Calculated properties

When unstrained MgSe (cubic) is measured, the density is 4.2 g/cm³. We ran r2SCAN meta-GGA on MgSe (space group R3m) (+3% uniaxial strain along [1-100]) and found that its cell length a is 4.299 angstrom, its lattice parameter c is 30.50 angstrom, its theoretical density is 3.231 g/cc, its average nearest-neighbour interatomic distance is 2.580 angstrom, its d_min(Se–first shell) is 2.579 angstrom and its d_max from Se to its first coordination shell is 2.599 angstrom.